formula	case	functional	result
reconstructed, initially unterminated m-HfO2(001) with S substituting for O (11.4 per nm²)	recoil ejection of S from the surface, S atom 1.84 Å below the topmost atom, with 6 S-Hf bonds to the surface, 10.09 eV recoil along the outward surface normal, 1.06 nm² cell, 0 K, single trajectory	r2SCAN molecular dynamics	rise of the S (at 72.79 fs) 3.55 Å; rise of the S (at 96.79 fs) 4.03 Å; rise of the S (at 129.79 fs) 4.51 Å; rise of the S (at 171.79 fs) 5.01 Å
(0001) surface of ruthenium, initially bare, with 1.3 sulfur atoms added per square nanometer	recoil ejection of S from the surface, outermost S atom with 3 S-Ru bonds to the surface, 6.482 eV recoil along the outward surface normal, 0.76 nm² cell, 0 K, single trajectory	r2SCAN molecular dynamics	rise of the S (at 8.76 fs) 0.53 Å; rise of the S (at 19.39 fs) 1.06 Å; rise of the S (at 33.94 fs) 1.58 Å; rise of the S (at 51.18 fs) 2.01 Å; rise of the S (at 80.8 fs) 2.54 Å